First-principles data

Calculations on the (010) surface of Ti6CoCu5 (space group Cmm2) (12.9 Å film) with r²SCAN+rVV10 yield a workfunction of 4.39 eV.
Calculations on the (001) surface of FePd3Cu (space group Cmcm) (5.8 Å film) with DFT (r2SCAN) yield a workfunction of 4.68 eV.